freestanding (111)-oriented nonpolar Pbcn ZrO2 thin film with a thickness of 5 cation layers, Miller indices based on a 5.0 × 5.6 × 5.2 Å unit cell, relaxed in-plane lattice constants, areas taken before relaxation, unpassivated / r2SCAN+rVV10 (remark: not checked against measurements; the Pbcn crystal isn't quite a minimum; the film left that phase as it relaxed, and what it became depends on the search) / effective coordination number (ECN) in cation layer 1 from the surface, top and bottom averaged: 6.4 / effective coordination number (ECN) in cation layer 2 from the surface, top and bottom averaged: 6.7 / effective coordination number (ECN) in cation layer 3 from the surface, top and bottom averaged: 6.6
slab model of the orthorhombic Pca21 HfO2 (011) surface (free-standing, 8 cation layers), polar along c, each face carrying 5 H2O per 37 Å² surface cell / r2SCAN+rVV10 (remark: not checked against measurements) / effective coordination number (ECoN) of cation layer 1 from the positive polar face: 6.6 / effective coordination number (ECoN) of cation layer 2 from the positive polar face: 6.9 / effective coordination number (ECoN) of cation layer 3 from the positive polar face: 6.6 / effective coordination number (ECoN) of cation layer 4 from the positive polar face: 6.5 / effective coordination number (ECoN) of cation layer 5 from the positive polar face: 6.5 / effective coordination number (ECoN) of cation layer 6 from the positive polar face: 6.6
slab model of the orthorhombic Pca21 Hf0.5Zr0.5O2 (101) surface (free-standing, 8 cation layers), polar axis c, Hf and Zr in alternate planes, with 1 × (O²⁻ added on the positive face and O²⁻ taken off on the negative face) per 37 Å² cell / r2SCAN+rVV10 (remark: not checked against measurements; it may have no barrier to the lower form; only metastable) / effective coordination number (ECoN) of cation layer 1 from the positive polar face: 5.2 / effective coordination number (ECoN) of cation layer 2 from the positive polar face: 6.5 / effective coordination number (ECoN) of cation layer 3 from the positive polar face: 6.9 / effective coordination number (ECoN) of cation layer 4 from the positive polar face: 6.8 / effective coordination number (ECoN) of cation layer 5 from the positive polar face: 6.5 / effective coordination number (ECoN) of cation layer 6 from the positive polar face: 6.4